Task: estimate the r2SCAN result for the (100) surface of Sc4P3 in I-43d.
Answer: surface energy 1.30 J/m2